DFT results

| crystal | symmetry | system | theory | work function φ [eV] |
|---|---|---|---|---|
| Co5Ga | C2/m, No. 12 | (110)-oriented surface, Ga termination above Co | r2SCAN | 4.5 |